PET-OMat-S (machine-learned potential) run on BaTiIrIn (F-43m) (remark: doubtful: the cell is unstable against strain in DFT) finished: single-crystal elastic constant C11 = 93.59 GPa, single-crystal elastic constant C12 = 73.65 GPa, single-crystal elastic constant C44 = -163.2 GPa
DFT (PBEsol) run on Pd1 V1 (Pm-3m) (remark: doubtful: the cell is unstable against strain in DFT) finished: single-crystal elastic constant C11 = 105.0 GPa, single-crystal elastic constant C12 = 200.8 GPa, single-crystal elastic constant C44 = 98.32 GPa
PET-MAD-S 1.6+D3(BJ) (machine-learned potential) run on Cs1 F5 Pb2 (I4/mmm) finished: single-crystal elastic constant C11 = 93.29 GPa, single-crystal elastic constant C12 = 43.97 GPa, single-crystal elastic constant C13 = 6.51 GPa, single-crystal elastic constant C33 = 28.60 GPa, single-crystal elastic constant C44 = -0.97 GPa
SevenNet-l3i5 (machine-learned potential) run on Ca1 Cu2 Te2 (P-3m1) (remark: doubtful: the cell is unstable against strain in DFT) finished: single-crystal elastic constant C11 = 79.55 GPa, single-crystal elastic constant C12 = 42.12 GPa, single-crystal elastic constant C13 = 38.51 GPa, single-crystal elastic constant C33 = 79.38 GPa, single-crystal elastic constant C44 = -47.43 GPa
PET-OMAD-S (machine-learned potential) run on As2 La1 Pt2 (I4/mmm) finished: single-crystal elastic constant C11 = 137.9 GPa, single-crystal elastic constant C12 = 139.0 GPa, single-crystal elastic constant C13 = 95.33 GPa, single-crystal elastic constant C33 = 177.3 GPa, single-crystal elastic constant C44 = 11.15 GPa
PET-OMat-S (machine-learned potential) run on Nb3Pd2 (I4/mmm) finished: single-crystal elastic constant C11 = 314.6 GPa, single-crystal elastic constant C12 = 97.77 GPa, single-crystal elastic constant C13 = 117.1 GPa, single-crystal elastic constant C33 = 292.4 GPa, single-crystal elastic constant C44 = 65.07 GPa
SevenNet-l3i5 (machine-learned potential) run on HfCuCd (P4/nmm) finished: single-crystal elastic constant C11 = 122.0 GPa, single-crystal elastic constant C12 = 77.34 GPa, single-crystal elastic constant C13 = 76.22 GPa, single-crystal elastic constant C33 = 192.5 GPa, single-crystal elastic constant C44 = -17.13 GPa
SevenNet-l3i5 (machine-learned potential) run on Al1 Pd1 Ti1 Zn1 (F-43m) finished: single-crystal elastic constant C11 = 112.0 GPa, single-crystal elastic constant C12 = 117.0 GPa, single-crystal elastic constant C44 = 49.64 GPa